DFT results

We ran DFT (LDA) on SnHfSi<sub>2</sub>O<sub>8</sub> [P2/m, no. 10] (Pm order with 67% unlike pairs) (remark: doubtful: it includes the strain energy of another functional's geometry) and found that its relative energy vs. the Pm ordering with 22% heteroatomic pairs is 1.147 meV atom⁻¹.
We ran DFT (r2SCAN) on Ge<sub>4</sub>S<sub>2</sub>SeTe [Cm, no. 8] (remark: doubtful: it includes the strain energy of another functional's geometry) and found that its relative energy vs. the Pm ordering with 22% heteroatomic pairs is -1.864 meV atom⁻¹.